Calculated properties

We ran DFT-r2SCAN on tetragonal ZnTe in P42/mnm and found that its wavenumber of the lowest-lying optical phonon at the Brillouin zone centre (negative if imaginary) is 12.72 cm⁻¹.
We ran DFT-PBEsol on Hg2Zn2SSe3 in R3m and found that its wavenumber of the lowest-lying optical phonon at the Brillouin zone centre (negative if imaginary) is 18.37 cm⁻¹.